SrB₄S₇ (space group Pmn2₁) | DFT-r2SCAN (remark: without LO-TO splitting) | highest-frequency Γ mode without LO–TO splitting: 783 cm^-1